{"compound": "K4Ra2SnAs4", "space_group": "Pna21", "method": "r2SCAN+rVV10", "net magnetic moment [μB/atom]": 0.00}
{"compound": "Mn₅NiGa₃", "space_group": "C2/m, #12", "method": "DFT-PBE", "volume [Å³/atom]": 12.9}
{"compound": "Eu₂AsI", "space_group": "R3̄m, #166", "method": "DFT (r2SCAN)", "shear modulus [GPa]": 21.7, "Young's modulus [GPa]": 52}
{"compound": "AlP₃O₉ (aluminum metaphosphate)", "space_group": "P2₁/c, #14", "method": "r2SCAN+rVV10", "remark": "without LO-TO splitting", "highest zone-center phonon frequency [cm-1]": 1369}
{"compound": "Pt₂AuB₂", "space_group": "P6₃/mmc, #194", "system": "no spin", "method": "DFT (r2SCAN)", "volume [Å³/atom]": 13.1}
{"compound": "BCN", "space_group": "P3m1", "method": "hybrid DFT (HSE06)", "net magnetic moment [μB/atom]": 0.00}
{"compound": "InPF₆", "space_group": "R3̄m, #166", "method": "DD-r2SCANH with spin-orbit coupling", "calculated band gap [eV]": 7.84}
{"compound": "SbSiI7", "space_group": "P-3", "method": "hybrid DFT (HSE06)", "calculated band gap [eV]": 2.81}